KAg2 (space group Imma, orthorhombic) / DFT-r2SCAN / electronic DOS in a window of about ±0.2 eV centered on the Fermi energy: 0.314 states/eV per atom
LaPbSbO6 (space group P312), -1% biaxial strain in the (11-20) plane / DD-RSH-CAM / computed band gap E_g: 5.03 eV
MgLu3O (space group Pm-3m, cubic) / DFT-r2SCAN / electronic DOS in a window of about ±0.2 eV centered on the Fermi energy: 0.477 states/eV per atom / G_H: 55.76 GPa / aggregate Young's modulus Y (VRH): 135.9 GPa / c11: 142.3 GPa / c12: 49.59 GPa / c44: 63.06 GPa
cuprite red copper oxide, +2.25% [111] uniaxial strain, lateral dimensions fixed / LDA+U / energy relative to the unstrained structure: 2.477 meV/atom / uniaxial stress (+ tensile, − compressive): 3.201 GPa
WTe2 (space group R3m) / DFT (LDA) / lowest zone-center optical phonon frequency (negative if imaginary): 124.2 cm-1
ThCr2Si2-type SrCo2Si2 (space group I4/mmm), +1% biaxial strain in the (001) plane / r2SCAN+rVV10 / mean atomic volume: 16.4 A^3/atom
Al5P3Sb2 (space group R3m, rhombohedral), in the Ga5P3Sb2 lattice / DFT-PBEsol (remark: doubtful: the gap is so narrow that the bands may be crossed or inverted) / computed band gap E_g: 0.04 eV
Sr2ZnO2Br2 (space group C2/m) / DFT-PBEsol / lowest zone-center optical phonon frequency (negative if imaginary): 60.48 cm-1 / direction-averaged optical dielectric constant: 3.885 / directionally averaged long-wavelength refractive index: 1.971